At the DFT-LDA level, TiNi in P2<sub>1</sub>/m, No. 11 shows a density of electronic states g(E) within roughly 0.2 eV on either side of the Fermi level of 0.760 states/eV per atom and a Fermi-surface average of v<sub>F</sub> of 1.977 10⁵ m/s. According to r2SCAN+D3(BJ)-ATM, Cd at the In position (Cd<sub>In</sub>) in TiIn<sub>3</sub>Sc<sub>3</sub>Se<sub>8</sub> in R-3m, No. 166 (sublattice concentration 1/6) has a total magnetic moment per cell of 1.031 Bohr magnetons and a largest local magnetic moment (spin contribution) of 0.435 Bohr magnetons. According to r2SCAN meta-GGA, a neutral Si vacancy (V<sub>Si</sub>) in PdCoSi in P4/nmm, No. 129 (supercell size: 24 atoms) has an average outward breathing displacement of the defect's nearest neighbours of -0.045 Å and a maximum displacement of a host atom from its unrelaxed position of 0.139 Å. According to HSE06 hybrid DFT, Ti2MoBi in P4/mmm has a density of electronic states g(E) within roughly 0.4 eV on either side of the Fermi level of 0.511 states/eV per atom.